First-principles data

We ran PET-OMat-S (machine-learned potential) on V₆IrAl (space group Pm3̄, No. 200) and found that its shear modulus (Hill average) is 86.82 GPa, its Young's modulus (Hill average) is 225.2 GPa, its elastic constant C11 is 340.9 GPa, its elastic constant C12 is 106.7 GPa, its elastic constant C44 is 70.95 GPa and its Poisson's ratio (Hill average) is 0.297.